First-principles data

a free-standing (111) film of 3 cation layers cut from monoclinic (P21/c) HfO2 (with 4 H2O taken up on each face per 49 Å² cell) was studied in HSE06 on r2SCAN+rVV10 geometries (remark: not checked against measurements; sensitive to the arrangement of H; the k-mesh can miss a band edge), where its electron affinity from the bulk CBM, averaged over both surfaces equals 1.35 eV.